{"compound": "Sr2LaTe3", "space_group": "P-3m1, no. 164", "method": "r2SCAN+rVV10", "elastic stiffness C11 [GPa]": 75.6, "elastic stiffness C12 [GPa]": 21.8, "elastic stiffness C13 [GPa]": 33.0, "elastic stiffness C33 [GPa]": 65.9, "elastic stiffness C44 [GPa]": 38.4, "elastic stiffness C14 [GPa]": 16.7}
{"compound": "Ca5YTe6", "space_group": "C2/m, no. 12", "method": "r2SCAN+rVV10", "remark": "metallic, and in good metals electrons carry most of the heat", "bulk-to-shear modulus ratio": 1.56, "longitudinal acoustic velocity [km s⁻¹]": 4.25, "sound velocity vT (shear mode) [km s⁻¹]": 2.50, "mean acoustic wave velocity [km s⁻¹]": 2.77, "Debye temperature [K]": 262, "κph,min [W m⁻¹ K⁻¹]": 0.52}
{"compound": "MoBrCl3", "space_group": "P-1", "method": "r2SCAN+U+rVV10", "average molybdenum spin moment with its induced spin polarisation included [μB]": 2}
{"compound": "Tl2CuPdCl6", "space_group": "I4/mmm, no. 139", "method": "HSE06 hybrid DFT", "largest absolute integrated magnetization in any Pd atomic sphere [μB]": 0.85, "largest absolute integrated magnetization in any Cu atomic sphere [μB]": 0.23}
{"compound": "MgIr4Si6", "space_group": "I-42m, no. 121", "method": "r2SCAN meta-GGA", "number of 5d electrons per iridium atom in filled states": 8.1, "Ir 5d-band center vs. EF (occupied states) [eV]": -4.22, "number of 3p electrons per silicon atom in filled states": 2.7, "Si 3p-band center vs. EF (occupied states) [eV]": -4.50}
{"compound": "Ca3PdAu2Sn3", "space_group": "P-62m, no. 189", "method": "r2SCAN meta-GGA", "hyperbolic spectral bandwidth Δ(ħω) [eV]": 0.00, "average imaginary part of the interband relative permittivity (800–2500 nm)": 25}
{"compound": "Sc2GaP", "space_group": "Cmcm", "method": "r2SCAN meta-GGA", "EFG tensor eigenvalue Vzz for Ga [×10²¹ V/m²]": -2.50, "asymmetry parameter η of the Ga EFG tensor": 0.26, "unsigned quadrupole coupling constant (QCC) of Ga [MHz]": 10.3, "highest Ga NQR frequency [MHz]": 5.23, "EFG tensor eigenvalue Vzz for P [×10²¹ V/m²]": -2.23, "asymmetry parameter η of the P EFG tensor": 0.08}
{"compound": "Fe3NiIr2", "space_group": "Cmmm, no. 65", "method": "r2SCAN meta-GGA", "net magnetic moment μ [μB/atom]": 0.00}
{"compound": "CdSnVF6", "space_group": "P-31c, no. 163", "method": "r2SCAN+U", "abs(m_spin) on V (SOC) [μB]": 2.29, "net spin moment with SOC [μB per formula unit]": 3.00}
{"compound": "YNi2Sb2", "space_group": "P4/nmm, no. 129", "method": "r2SCAN meta-GGA", "E_form [eV/atom]": -0.60}
{"compound": "C11H9FN2O2", "space_group": "P-1", "method": "r2SCAN+rVV10", "distance to the convex hull [meV per atom]": 248, "E_coh [eV/atom]": 5.15, "crystal density [g/cm3]": 1.58}
{"compound": "CaAu4Si2", "space_group": "Cmmm", "method": "r2SCAN meta-GGA", "volume per atom [Å³ per atom]": 18.6}
{"compound": "RbTi2(PO4)3", "space_group": "R-3c, no. 167", "method": "HSE06 hybrid DFT", "calculated lowest direct bandgap [eV]": 4.48, "calculated E_gap with SO coupling [eV]": 4.44}
{"compound": "Sc2Ni3Ge4", "space_group": "Cmce", "method": "r2SCAN meta-GGA", "density of states at the Fermi energy [per eV per atom]": 0.52}
{"compound": "Cu7Ag", "space_group": "C2/m, no. 12", "method": "r2SCAN meta-GGA", "G [GPa]": 51.6, "elastic modulus [GPa]": 139, "Poisson's ratio": 0.35, "crystal density [g/cm3]": 9.39, "modulus of hydrostatic compression [GPa]": 152, "Ranganathan–Ostoja-Starzewski anisotropy index": 1.7}
{"compound": "Mg3WN3", "space_group": "Cmcm, no. 63", "method": "r2SCAN meta-GGA", "ωp [eV]": 2.60, "rms band velocity at the Fermi level [×10⁵ m/s]": 9.23, "resistivity–mean free path product (ρλ) [×10⁻¹⁶ Ω m²]": 70.2, "minimum unscreened plasma frequency [eV]": 0.38, "largest intraband plasma frequency [eV]": 4.47, "figure of merit ρλ along the optimal transport axis [×10⁻¹⁶ Ω m²]": 23.9}